reaction TiCp2* → Ti(Cp)* + (Cp)* on Si/Ti-terminated C54-TiSi2(131) (axes a < b < c); harmonic transition-state theory on r²SCAN+rVV10//rev-vdW-DF2 (remark: the same calculation in rev-vdW-DF2 missed its lab check on barriers); base-10 logarithm of the per-site reverse rate constant in s⁻¹ at 300 °C and unit coverages 2.6
diffusion of the interstitial O along the coincidence interface of IrAl(110) with O-terminated α-quartz SiO2(0001), commensurate 10:6 interface supercell, rotated 0°, SiO2 strained 1.4%/-0.6%; DFT-r2SCAN (remark: this method missed its lab check; an idealized interface; metastable, as the host can rebuild around the defect); energy change on moving the defect from bulk IrAl to the boundary (negative if energetically favourable) -3.87 eV
interstitially incorporated Na in amorphous GeS2, E_F at midgap; HSE06 on r²SCAN geometries (remark: not checked against measurements; a learned potential made the glass; the cell was lower at charge 0, which isn't counted; the guest binds to a flaw of the glass in some cells); charge state with the lowest formation energy 1 e
initially bare Al(111), then modified (added O: 1.2 per nm²), recoil ejection of Al from the surface, kick along the outward normal to the Al atom, which has 9 Al-Al and 1 Al-O bonds to the surface and lies 0.76 Å below the highest atom, 0.83 nm² cell at 0 K, one trajectory after a recoil of 5.224 eV; r²SCAN molecular dynamics; spin moment inside the atomic spheres of the aluminum at 75.3 fs 0.00 Bohr magnetons; spin moment inside the atomic spheres of the aluminum at 93.3 fs 0.07 Bohr magnetons; spin moment inside the atomic spheres of the aluminum at 120.3 fs 0.10 Bohr magnetons; spin moment inside the atomic spheres of the aluminum at 150.3 fs 0.11 Bohr magnetons
periodic (001) heterostructure of alternating BaTiO3 and BaZrO3 perovskite layers, 3 and 1 cation planes in turn, stress-free, space group Pmc21; HSE06 on r²SCAN+rVV10 geometries (remark: not checked against measurements); calculated E_g 4.0 eV
non-crystalline Ga-Zn oxide of metal composition Ga:Zn = 2:1, O atom (bonded to 2 Ga and 1 Zn; 3.20 Å from the defect) (the lower in coupling of 2 such) at an O vacancy (charge +2; the missing O was bonded to 3 Ga; nearest metals Ga at 1.9 Å, Ga at 1.9 Å, Ga at 2.1 Å, Ga at 3.2 Å and Zn at 3.5 Å); LAK on r²SCAN geometries (remark: such values missed their lab check; a learned potential made the glass; includes a lasting rearrangement of the glass; the sign means little, as η is near 1); ¹⁷O quadrupolar coupling constant C_Q -5.19 MHz
non-crystalline Ga-Zn oxide of metal composition Ga:Zn = 5:1, O atom (bonded to 3 Ga and 1 Zn; 3.83 Å from the defect) at interstitial H (charge +1; as a hydroxyl; nearest metals Ga at 2.5 Å, Ga at 2.6 Å, Ga at 3.1 Å, Ga at 3.4 Å and Ga at 3.5 Å); DFT-r2SCAN (remark: such values missed their lab check; a learned potential made the glass); ¹⁷O quadrupolar coupling constant C_Q 3.79 MHz; asymmetry parameter of the nuclear quadrupole interaction 0.56
rhombohedral Bi2Se3 (space group R-3m), N on Se's site, on the 6c site with 3 Bi neighbours at a mean 2.85 Å, with the pure elements as reservoirs; r²SCAN+rVV10 with HSE06 band edges (remark: not checked against measurements); E_form (E_F at midgap) 2.86 eV; defect charge state q (E_F at midgap) -1 e
Pca2_1 ZrO2 (011) slab in vacuum (8 cation layers), c-axis polarization, per 38 Å² cell: 1 extra NH2⁻ on the positive side, 1 extra H⁺ on the negative side; r²SCAN+rVV10 (remark: not checked against measurements; the bare film is only metastable; sensitive to the arrangement of H); change in ionization potential relative to the bare film (from the bulk VBM, averaged over both surfaces) 0.35 eV
2H-aluminium nitride, O replacing N neighboring Mg replacing Al, q = +1, S = 1/2, approximate Cs symmetry; PBEsol on HSE06 geometries; combined contribution of all aluminum atoms to the net spin magnetisation 0.02 electrons; combined contribution of all magnesium atoms to the net spin magnetisation 0.02 electrons; combined contribution of all nitrogen atoms to the net spin magnetisation 0.96 electrons; combined contribution of all oxygen atoms to the net spin magnetisation 0.00 electrons
β-ZrF4(100) with one extra ZrF4 unit, reaction Zr(dmae)2* + F* + Hdmae(g) → Zr(dmae)3* + HF(g) (dmae = 2-dimethylaminoethoxide) at the added Zr atom (originally bonded to 6 F), lateral cell area of 1.54 nm²; ωB97M-V//r²SCAN+rVV10 (remark: not checked against measurements); energy change on ligand uptake -0.29 eV
interstitial H near the interface of HfO2/SiO2 on Si0.75Ge0.25(001) strained to Si, 0.3 Å into the amorphous SiO2 from interface 4, the lower (001) face of Si0.75Ge0.25 against SiO2, bonded to 1 O at charge +1, bonded to 1 Si at charge -1; DFT-r2SCAN (remark: one site in one model; its rebonding leaves an atom further out short of a bond; not converged with the cell's size; its depth differs with its charge; the same calculation in HSE06 missed its lab check); effective correlation energy U_eff at charge state 0 -1.38 eV
amorphous 1:4:1 indium-gallium-zinc oxide, Ga atom (bonded to 4 O; to 5 O without the defect; 2.02 Å from the defect) at an O vacancy (charge 0; the missing O was bonded to 1 In and 2 Ga; nearest metals Ga at 1.3 Å, In at 1.9 Å, Ga at 2.0 Å, Zn at 3.3 Å and Ga at 3.4 Å); HSE06 on r²SCAN geometries (remark: such values missed their lab check; a learned potential made the glass); C_Q(⁷¹Ga) -23.4 MHz
hydrogen-terminated silicon (100)-(2×1) with one hydrogen atom at each end of every dimer, band of the skeletal bend at CH bonded to two C and Ru (mixed with the skeletal bend at Ru bonded to five C and two Si; bend of CH bonded to two C and Ru; the higher in wavenumber of 2 such; one mode per cell) at the reacting site after the step Si-H* + Ru(EtCp)(dmpd) → Si-Ru(EtCp)* + Hdmpd (dmpd = 2,4-dimethylpentadienyl), lateral cell size 1.2 nm²; DFT-PBEsol (remark: the product may have lower forms); wave number (harmonic) 800 1/cm
pristine (111) facet of bixbyite-phase In2O3, etch step *InBr + HBr(g) → *InBr-Br + H (on 1 O), where Br is shared with In (HBr splitting its H-Br bond; once the site has reacted with 1 HBr), periodic slab with a lateral area of 1.78 nm²; rev-vdW-DF2//r²SCAN+rVV10 (remark: not checked against measurements; other bonds change too; the product isn't quite the equation's); energy change on forming the product from the separated reactants -2.04 eV
SiO2(101) (α-cristobalite, 4.9 single silanols/nm²), band of the O-H stretch of hydrogen-bonded OH bonded to Si (one mode per cell) at the reacting site before the step O-HfCl2(OH)* + H2O → O-HfCl(OH)2* + HCl (earlier: HfCl4 binds at O-H and loses Cl as HCl, then H2O replaces the grafted group's Cl with OH, releasing HCl), lateral cell size 1.6 nm²; DFT-PBEsol (remark: not checked against measurements; rough, from few k-points); in-plane infrared intensity I_x + I_y per cell 1700 km/mol
MgO (space group Fm-3m), Al on Mg's site next to B on Mg's site, charge +1, Cs symmetry, local vibrational mode: the 2nd highest of 3; RPBE at r²SCAN's lattice (remark: its lab check passed, but had no case like this); wave number within the harmonic approximation 770 1/cm
amorphous 4:2:3 indium-gallium-zinc oxide, In atom (neighbours O at 2.11, 2.13, 2.14 and 2.22 Å; nearest metal Ga at 3.14 Å; 1.69 Å from the defect) with the most spin in its sphere at an O vacancy with one H 3.5 Å away (charge 0; as H on metal; the missing O was bonded to 1 In, 1 Ga and 2 Zn; the metals nearest to the vacant site are In at 1.7 Å, In at 2.2 Å, In at 2.3 Å, Zn at 2.9 Å and Ga at 3.4 Å); HSE06 on r²SCAN geometries (remark: a learned potential made the glass; this form is never the stable one in HSE06); s-like net spin within the atom's PAW radius 0.086 electrons; p-projected spin density integrated over the atomic PAW sphere 0.076 electrons; d contribution to the atomic spin moment inside the PAW sphere 0.010 electrons
(0001)-oriented α-Al2O3 with a hydroxylated surface (15.3 bridging OH sites/nm²), band of the bend of OH bonded to two Al (mixed with the rock of CH3 bonded to Si; the 3rd highest in wavenumber of 3 such; 5 modes per cell) at the reacting site before the step O-SiMe3* + Al2Me6 → O-Al2Me5* + SiMe4 (earlier: SiMe3(NMe2) binds at O-H and loses NMe2 as HNMe2), lateral cell size 1.4 nm²; DFT-PBEsol (remark: not checked against measurements); I_IR per cell (E ⊥ surface) 38 km/mol
interstitial Cl in amorphous In-Zn oxide (In:Zn = 2:1), mean over sites; HISS (remark: a learned potential made the glass; not checked against measurements; a lower hop is often missed; one hop doesn't show how mobile it is); minimum hopping barrier E_b of Cl in charge state -1 1.32 eV
β-trisilicon tetranitride (space group P6_3/m), Si-on-N antisite defect neighboring Al replacing Si, charge-state-specific ground-state geometry; DD-r²SCAN (remark: the pair may not be bound; not checked against measurements); V_rel (q = 0) 18.8 Å³; dE_f/dε for biaxial strain in the (001) plane, tension positive, q = 0 -739 meV/%; dE_f/dε for uniaxial stress ∥ [100] (ε > 0 in tension, q = 0, min. over orientations) -243 meV/%; rate of change of the formation energy with uniaxial-stress tensile strain along [100], q = 0, highest value over orientations -183 meV/%
bond-breaking step Al(C2H5)3Cl* → Al(C2H5)2Cl* + C2H5* on η2-CuAl(001) (b < c < a) terminated in Al/Cu; rev-vdW-DF2 (remark: this method missed its lab check); transition-state energy relative to the adsorbed reactant 0.46 eV
bare (110)-oriented RuAl surface, ordered monolayer of the carboxylic acid C9H18O2 (R-COOH → RCOO* + ½ H2, R = octyl), areal density 3.99 nm⁻², 1-molecule supercell; BEEF-vdW on rev-vdW-DF2 geometries (remark: this kind of calculation missed its lab check; r2SCAN+rVV10's magnetism here may be an artefact; such changes were mostly too negative); ΔWF upon coating -1.34 eV
bare Ru(0001) surface, band of the scissor of CH2 bonded to C and Zn (one mode per cell) at the reacting site before the step ZnEt* → Zn* + Et* (earlier: ZnEt2 dissociates at its bond to Et), lateral cell size 1.0 nm²; r²SCAN+rVV10 (remark: such values missed their lab check in r2SCAN+rVV10); wave number (harmonic) 1435 1/cm
(0001)-oriented hexagonal La2O3 with a hydroxylated surface carrying 10.0 OH sites per nm², surface O atom (bonded to H and 2 La, and to Zr of the adsorbate; level with the adsorbate-free surface's top heavy atom) beside the adsorbed product of the step O-Zr(NMe2)3* + H2O → O-Zr(NMe2)2(OH)* + HNMe2 (earlier: Zr(NMe2)4 binds at O-H and loses NMe2 as HNMe2), θ = 0.83 nm⁻²; r²SCAN ΔSCF on r²SCAN+rVV10 geometries (remark: its lab check passed, but had no case like this; one of several forms of this termination; the surface is metastable, as it has a lower form; the product may have lower forms; a little less sure, as it converged slowly); O 1s BE (vs. E_vac of the adsorbate-free surface, one-point calibration to experiment) 534.72 eV
antipolar Pbca phase of Hf0.5Zr0.5O2 with 12.5% Ce substitution on the cation sublattice, in-plane lattice fixed to the polar phase's (001) plane at -2% biaxial strain, most stable orientation of this phase, one Hf14Zr14Ce4O64 special quasirandom structure; DFT-PBEsol (remark: not checked against measurements); energy difference from the polar Pca2_1 film, E − E_film(Pca2_1) -31.8 meV per formula unit
ordered Hf0.5Zr0.5O2 (space group Pc), H interstitial neighboring La replacing Zr, polar orthorhombic phase, Hf and Zr in alternate (001) planes, charge -1, spin 1/2, about C1 symmetry, nucleus: O with 2 Hf at 2.13 to 2.19 Å and 2 Zr at 2.14 to 2.18 Å, 2.18 Å from the atom with the most spin; r²SCAN on HSE06 geometries (remark: this charge is never the stable one); electric quadrupole interaction constant eQV_zz/h of O-17 -0.98 MHz; local spin population from Voronoi analysis 0.074 electrons
amorphous 2:1:1 indium-gallium-zinc oxide, Ga atom (bonded to 4 O at 1.86 to 1.92 Å), melt-quench model no. 8, without defects; r²SCAN with semicore states (remark: such values missed their lab check; a learned potential made the glass); C_Q(⁷¹Ga) 16.1 MHz
CoSi2(111) (bare, Si-Co-Si termination), Cl atom (bonded to Ga, and to Si of the surface; one of 2 alike) of intact adsorbed GaCl3, θ = 0.91 nm⁻²; r²SCAN+rVV10 (remark: partly dissociated, with a bond stretched by over 18%; at best metastable, as a reacted form is lower); Cl-Ga bond distance 2.51 Å; d(Cl–Si_surf) 2.23 Å; height z (z = 0 at the top heavy atom of the adsorbate-free surface) 2.2 Å
amorphous In-Ga-Zn oxide (In:Ga:Zn = 2:3:1), Zn atom (bonded to 4 O at 1.88 to 2.08 Å), defect-free, quenched sample 8; LAK on r²SCAN geometries (remark: such values missed their lab check; a learned potential made the glass); QCC C_Q for Zn-67 23.6 MHz
H2* → 2 H* on Al/Ni-terminated NiAl(110) at 4.3 N(CH3)2 nm⁻² precoverage, simulation cell of 0.94 nm² in the surface plane; optB88-vdW//rev-vdW-DF2 (remark: the same calculation in rev-vdW-DF2 missed its lab check on clean surfaces' barriers; the barrier may be far too high, as the path may not begin at the reactant's lowest pose); transition-state energy relative to the adsorbed reactant 0.43 eV; reverse reaction barrier with respect to separately adsorbed products 1.07 eV; ΔΔE_TS (covered − clean, each vs. gas phase) 0.07 eV
As2Se3 with an amorphous structure, one CO molecule, diffusion bottleneck in a single cell, its center 2.24 Å from the closest atom of the guest-free glass, closest contact d(C–As) = 2.77 Å; r²SCAN+rVV10 (remark: a learned potential made the glass; one of the path's saddles is unconfirmed, so the barrier may be too low; a lower path may be missing); length of the jump through the saddle point 3.4 Å; maximum net host-atom displacement Δr_max for the jump 0.8 Å; ΔE‡ for that one hop from the shallower to the deeper site (coarser settings) 0.05 eV; energy barrier for that single jump from its lower-energy side at coarser settings 0.84 eV